Calculated properties

## Nb (Im-3m), in shear on (112) along [11-1], other stresses relaxed
r2SCAN results
remark: the structure may change to another form before the highest stress; past the first instability in r2SCAN
strain normal to the plane (at 31.5% shear strain): 6.7 %
strain normal to the plane (at 35% shear strain): 7.2 %
strain normal to the plane (at 38.5% shear strain): 7.6 %
strain normal to the plane (at 42% shear strain): 7.9 %
strain normal to the plane (at 43.8% shear strain): 8.0 %
strain normal to the plane (at 45.5% shear strain): 2.5 %